Computed values

Task: estimate the HSE06 on r²SCAN geometries result for a Zn atom (bonded to 4 O; 2.64 Å from the defect) at interstitial H (charge -1; as a hydroxyl; nearest metals Zn at 2.5 Å, In at 2.6 Å, Zn at 2.6 Å, In at 3.0 Å and Zn at 3.0 Å) in reduced-density amorphous InGaZnO4 (ρ = 4.75 g cm⁻³) (remark: such values missed their lab check; a learned potential made the glass; it may ionize in a larger cell; metals trap two of the electrons, and in HSE06 such forms are almost never as stable as charge +1).
Answer: C_Q (e²qQ/h) of ⁶⁷Zn 26.2 MHz